Simulation summary

r2SCAN+rVV10 gives sphalerite-type AlN with Sr and Ge occupying 12.5% and 12.5% of the cation sublattice, respectively (no applied stress, one SQS realization with cell contents Al<sub>36</sub>Sr<sub>6</sub>Ge<sub>6</sub>N<sub>48</sub>) a mean Bader charge of Al of 2.48 e, a mean Bader charge of Ge of 2.00 e, a mean Bader charge of Sr of 1.41 e and a mean Bader charge of N of -2.29 e.
r2SCAN+rVV10 predicts that sphalerite-type AlN with Be and Ti occupying 4.17% and 4.17% of the cation sublattice, respectively (no applied stress, one SQS realization with cell contents Al<sub>44</sub>Be<sub>2</sub>Ti<sub>2</sub>N<sub>48</sub>) has a mean Bader charge of Al of 2.49 e, a mean Bader charge of Ti of 2.03 e, a mean Bader charge of Be of 1.73 e and a mean Bader charge of N of -2.44 e.
r2SCAN+rVV10 gives Al<sub>0.75</sub>Sc<sub>0.25</sub>N with 6.25% cation-site Zr doping compensated by 2.08% cation-site vacancies in the layered-hexagonal (h-BN-type) phase, layers held planar (in-plane lattice fixed to that of wurtzite (0001) at -3% biaxial strain, one Al<sub>32</sub>Sc<sub>12</sub>Zr<sub>3</sub>N<sub>48</sub> special quasirandom structure) a mean Bader charge of Al of 2.51 e, a mean Bader charge of Sc of 1.85 e, a mean Bader charge of Zr of 2.30 e and a mean Bader charge of N of -2.28 e.
r2SCAN+rVV10 gives the nonpolar orthorhombic Pbcn polymorph of HfO<sub>2</sub> at cation fractions of 6.25% Al and 3.12% Mo (no applied stress, one SQS realization with cell contents Hf<sub>29</sub>Al<sub>2</sub>MoO<sub>64</sub>) a mean Bader charge of Al of 2.60 e, a mean Bader charge of Hf of 2.73 e, a mean Bader charge of Mo of 2.91 e and a mean Bader charge of O of -1.37 e.
r2SCAN+rVV10 predicts that Al<sub>0.67</sub>Sc<sub>0.33</sub>N:Hf,C (layered hexagonal, planarity enforced, Hf = 4.17% of cations, C = 4.17% of anions) (no applied stress, one SQS realization with cell contents Al<sub>30</sub>Sc<sub>16</sub>Hf<sub>2</sub>C<sub>2</sub>N<sub>46</sub>) has a mean Bader charge of Al of 2.50 e, a mean Bader charge of Sc of 1.88 e, a mean Bader charge of Hf of 2.28 e, a mean Bader charge of N of -2.27 e and a mean Bader charge of C of -2.71 e.
r2SCAN+rVV10 gives Mg/Hf co-doped rocksalt Al<sub>0.75</sub>Sc<sub>0.25</sub>N with 4.17% Mg and 4.17% Hf on the cation sites (no applied stress, one SQS realization with cell contents Al<sub>32</sub>Sc<sub>12</sub>Hf<sub>2</sub>Mg<sub>2</sub>N<sub>48</sub>) a mean Bader charge of Al of 2.52 e, a mean Bader charge of Sc of 1.89 e, a mean Bader charge of Mg of 1.71 e, a mean Bader charge of Hf of 2.42 e and a mean Bader charge of N of -2.33 e.
r2SCAN+rVV10 gives layered hexagonal AlN alloyed with Mg and Zr (16.7% and 16.7% of the cation sublattice, respectively), flat layers imposed (in-plane lattice fixed to that of wurtzite (0001) at -1% biaxial strain, one Al<sub>32</sub>Mg<sub>8</sub>Zr<sub>8</sub>N<sub>48</sub> special quasirandom structure) a mean Bader charge of Al of 2.52 e, a mean Bader charge of Mg of 1.70 e, a mean Bader charge of Zr of 2.28 e and a mean Bader charge of N of -2.34 e.
r2SCAN+rVV10 predicts that zb Al<sub>0.67</sub>Sc<sub>0.33</sub>N with 4.17% anion substitution by P (no applied stress, one SQS realization with cell contents Al<sub>32</sub>Sc<sub>16</sub>P<sub>2</sub>N<sub>46</sub>) has a mean Bader charge of Al of 2.47 e, a mean Bader charge of Sc of 1.88 e, a mean Bader charge of N of -2.27 e and a mean Bader charge of P of -2.33 e.
r2SCAN+rVV10 gives rock salt AlN with Ti on 2.08% of the cation sites and C on 2.08% of the anion sites (stress-free, one quasi-random Al47TiCN47 cell) a mean Bader charge of Al of 2.54 e, a mean Bader charge of Ti of 2.02 e, a mean Bader charge of N of -2.53 e and a mean Bader charge of C of -2.75 e.